DFT results

Ge$_{3}$CSi$_{4}$O$_{16}$ [C2] by PBE -> mean distance from Ge to its 4 nearest neighbours 1.754 Å, mean distance from C to its 4 nearest neighbours 1.394 Å
ordered Ge$_{0.5}$Si$_{0.5}$O$_{2}$ [P2$_{1}$] by PBE -> mean distance from Ge to its 4 nearest neighbours 1.761 Å
MgSnGe$_{4}$O$_{6}$ [Pmm2] by r2SCAN+rVV10 -> mean distance from Ge to its 4 nearest neighbours 2.048 Å
Sn3Si2Ge3 [Cm] by r²SCAN -> mean distance from Ge to its 4 nearest neighbours 2.558 Å, mean distance from Si to its 4 nearest neighbours 2.522 Å
Zr$_{3}$SiGe$_{2}$N$_{8}$ [C2] by PBE -> mean distance from Ge to its 4 nearest neighbours 1.887 Å, mean distance from Si to its 4 nearest neighbours 1.821 Å
Li$_{2}$ZnSiGeO$_{6}$ [P2] by PBE -> mean distance from Ge to its 4 nearest neighbours 1.763 Å, mean distance from Si to its 4 nearest neighbours 1.644 Å
SnGe2SiO8 [C2] by r²SCAN -> mean distance from Ge to its 4 nearest neighbours 1.747 Å, mean distance from Sn to its 4 nearest neighbours 1.955 Å
Sn$_{2}$GeN$_{4}$ [P2$_{1}$/m] by r²SCAN -> mean distance from Ge to its 4 nearest neighbours 1.869 Å, mean distance from Sn to its 4 nearest neighbours 2.026 Å
B4Ge [Cm] by PBEsol -> mean distance from Ge to its 4 nearest neighbours 2.101 Å
ordered BeSi$_{0.25}$Ge$_{0.75}$AsP [Cm] by PBE -> mean distance from Ge to its 4 nearest neighbours 2.420 Å, mean distance from Si to its 4 nearest neighbours 2.349 Å
Ge$_{2}$CSi$_{7}$ [Cm] by PBE -> mean distance from Ge to its 4 nearest neighbours 2.393 Å, mean distance from C to its 4 nearest neighbours 2.027 Å
monoclinic In$_{2}$Ge$_{2}$O$_{7}$ by LDA (remark: doubtful) -> mean distance from Ge to its 4 nearest neighbours 1.748 Å
LiGeTaO$_{5}$ [C2/c] by PBEsol -> mean distance from Ge to its 4 nearest neighbours 1.755 Å
Sn$_{2}$GeSi$_{9}$ [Cm] by PBEsol -> mean distance from Ge to its 4 nearest neighbours 2.384 Å, mean distance from Sn to its 4 nearest neighbours 2.543 Å
TiGe2O6 [C2] by PBE -> mean distance from Ge to its 4 nearest neighbours 1.765 Å, mean distance from Ti to its 4 nearest neighbours 1.818 Å